First-principles data

Calculations on gaseous Ru(allyl)(cod)⁻ (singlet, anion of: (allyl)(1,5-cyclooctadiene)ruthenium) with ωB97X-D3(BJ) yield a shortest Ru–C bond length (central atom to ligand) of 2.070 Å, a longest centre–ligand distance r_max(Ru–C) of 2.159 Å and an allyl-Ru-cod angle of 149 degrees.
With ωB97X-D3(BJ), we obtain for gaseous RuCp(allyl)(CO) (name: (allyl)(carbonyl)(cyclopentadienyl)ruthenium) a shortest Ru–C bond length (central atom to ligand) of 1.858 Å, a longest centre–ligand distance r_max(Ru–C) of 2.233 Å, a C–Ru–Cp(centroid) angle of 127 degrees, a C-Ru-allyl angle of 93 degrees and a Cp-Ru-allyl angle of 140 degrees.